Compound & Method & r(Al–O) for the bond formed in the first product [Å] & Mayer bond index for the Al-O bond formed in the first product & Partial atomic charge (Hirshfeld) on Al in product 1 [e] & Length of the new hydrogen–carbon bond in the second reaction product [Å] & MBO(H–C) for the new bond in the second product \\
\hline
the gas-phase protolysis Al(CH3)3 + CH3CH(CH3)OH → Al(CH3CH(CH3)O)(CH3)2 + CH4 & ωB97X-D3(BJ) & 1.70 & 1.14 & 0.61 & 1.10 & 1.00 \\